Simulation summary

Within r2SCAN+rVV10, Ag2AlBS4 (I-4, no. 82) is found to have a density of 4.30 g/cm³, an energy above competing phases of 17 meV/atom and a cohesive energy of 4.20 eV/atom.
Sc4Ni2In5 (P2/m, no. 10) was studied in r²SCAN, where its density equals 6.48 g/cm³, its energy above competing phases equals 10 meV/atom, its cohesive energy equals 3.94 eV/atom and its states at Fermi level equals 0.55 per eV per atom.
NiIn8Ga7Sb16 (Fmm2, no. 42) was studied in r2SCAN+rVV10, where its density equals 5.70 g/cm³, its energy above competing phases equals 65 meV/atom, its cohesive energy equals 3.02 eV/atom and its states at Fermi level equals 0.10 per eV per atom.
TiV (P2_1/m, no. 11) was studied in r2SCAN+rVV10, where its density equals 5.22 g/cm³, its energy above competing phases equals 50 meV/atom, its cohesive energy equals 4.88 eV/atom and its states at Fermi level equals 1.08 per eV per atom.
LiCr2B6 (P6/mmm, no. 191) was studied in r²SCAN, where its density equals 3.94 g/cm³, its energy above competing phases equals 57 meV/atom, its cohesive energy equals 5.38 eV/atom and its states at Fermi level equals 0.18 per eV per atom.
Within r2SCAN+rVV10, Nb2CAs MAX phase (P6_3/mmc, no. 194) is found to have a density of 7.93 g/cm³, an energy above competing phases of -7 meV/atom, a cohesive energy of 6.86 eV/atom and a states at Fermi level of 0.33 per eV per atom. Measurements on it find a density of 8.025 g/cm³ (theoretical density from lattice parameters).
Zr5Se8 (Cm, no. 8) was studied in r2SCAN+D4, where its density equals 5.83 g/cm³, its energy above competing phases equals 79 meV/atom and its states at Fermi level equals 0.45 per eV per atom.
Within r2SCAN+U, NiSb2O6 (P42/mnm) is found to have a density of 6.58 g/cm³ and an energy above competing phases of -163 meV/atom.
Ac5Tc2O12 (C2/m) was studied in r²SCAN, where its density equals 8.05 g/cm³, its energy above competing phases equals 9 meV/atom and its cohesive energy equals 6.40 eV/atom.
Within r²SCAN, Pt3Sb2 (Ibam) is found to have a density of 14.25 g/cm³, an energy above competing phases of 8 meV/atom, a cohesive energy of 4.81 eV/atom and a states at Fermi level of 0.25 per eV per atom.
Cs15NaTa8I48 (Cm) was studied in r2SCAN+rVV10, where its density equals 5.26 g/cm³, its energy above competing phases equals 10 meV/atom and its cohesive energy equals 3.18 eV/atom.
Within r²SCAN, Al7VSi8O28 (P1) is found to have a density of 3.23 g/cm³, an energy above competing phases of 19 meV/atom and a cohesive energy of 6.43 eV/atom.
TiV4W (C2/m, no. 12) was studied in r²SCAN, where its density equals 8.22 g/cm³, its energy above competing phases equals 22 meV/atom, its cohesive energy equals 5.24 eV/atom and its states at Fermi level equals 0.82 per eV per atom.
Within r²SCAN, TiNiCu (P4/nmm, no. 129) is found to have a density of 7.44 g/cm³, an energy above competing phases of -25 meV/atom, a cohesive energy of 4.72 eV/atom and a states at Fermi level of 0.38 per eV per atom.
Within r²SCAN, LaCu4Ag (Cmmm, no. 65) is found to have a density of 8.34 g/cm³, an energy above competing phases of 31 meV/atom, a cohesive energy of 3.86 eV/atom and a states at Fermi level of 0.61 per eV per atom.
SrCaNi2Zn2 (Pmc2_1, no. 26) was studied in r²SCAN, where its density equals 5.36 g/cm³, its energy above competing phases equals 89 meV/atom, its cohesive energy equals 2.83 eV/atom and its states at Fermi level equals 0.45 per eV per atom.